First-principles data

Compound	System	Method	Result
substitutional In at a lattice site 4.5 Å below the stepped Rh(211) surface	-	rev-vdW-DF2	signed vertical distance of In above the clean slab's top atoms -4.52 Å; distance of In from the ideal lattice position 0.03 Å; nearest-neighbor In–Rh distance 2.73 Å; atoms-in-molecules (AIM) charge of indium 0.72 e; max. host atom displacement 0.09 Å
substitutional In at a site 3.1 Å below the W(100) surface	-	rev-vdW-DF2	signed vertical distance of In above the clean slab's top atoms -3.07 Å; distance of In from the ideal lattice position 0.01 Å; nearest-neighbor In–W distance 2.78 Å; atoms-in-molecules (AIM) charge of indium 0.12 e; max. host atom displacement 0.09 Å
In_Co defect 0.1 Å beneath the Co/Si-terminated (100) surface of CoSi	structural relaxation displaces indium from the site	rev-vdW-DF2	signed vertical distance of In above the clean slab's top atoms 1.31 Å; distance of In from the ideal lattice position 1.40 Å; nearest-neighbor In–Si distance 2.82 Å; nearest-neighbor In–Co distance 3.17 Å; atoms-in-molecules (AIM) charge of indium 0.35 e; max. host atom displacement 0.16 Å
substitutional In at a top-layer Al site of the Al-terminated θ-CuAl₂(001) surface	-	rev-vdW-DF2	signed vertical distance of In above the clean slab's top atoms 0.52 Å; distance of In from the ideal lattice position 0.53 Å; nearest-neighbor In–Cu distance 2.74 Å; nearest-neighbor In–Al distance 2.86 Å; atoms-in-molecules (AIM) charge of indium 0.05 e; max. host atom displacement 0.15 Å
In in place of one Si atom 4.4 Å below the Si-terminated tetragonal MoSi2(112) surface	-	rev-vdW-DF2	signed vertical distance of In above the clean slab's top atoms -4.28 Å; distance of In from the ideal lattice position 0.09 Å; nearest-neighbor In–Si distance 2.67 Å; nearest-neighbor In–Mo distance 2.69 Å; atoms-in-molecules (AIM) charge of indium 0.23 e; max. host atom displacement 0.18 Å
Pt(111) with one top-layer Pt atom replaced by In	-	rev-vdW-DF2	signed vertical distance of In above the clean slab's top atoms 0.35 Å; distance of In from the ideal lattice position 0.35 Å; nearest-neighbor In–Pt distance 2.83 Å; atoms-in-molecules (AIM) charge of indium 0.86 e; max. host atom displacement 0.05 Å
substitutional In at a site 4.6 Å below the Nb(110) surface	-	rev-vdW-DF2	signed vertical distance of In above the clean slab's top atoms -4.53 Å; distance of In from the ideal lattice position 0.04 Å; nearest-neighbor In–Nb distance 2.93 Å; atoms-in-molecules (AIM) charge of indium -0.61 e; max. host atom displacement 0.13 Å
Al(111) with one top-layer Al atom replaced by In	-	rev-vdW-DF2	signed vertical distance of In above the clean slab's top atoms 0.63 Å; distance of In from the ideal lattice position 0.63 Å; nearest-neighbor In–Al distance 2.97 Å; atoms-in-molecules (AIM) charge of indium -0.22 e; max. host atom displacement 0.08 Å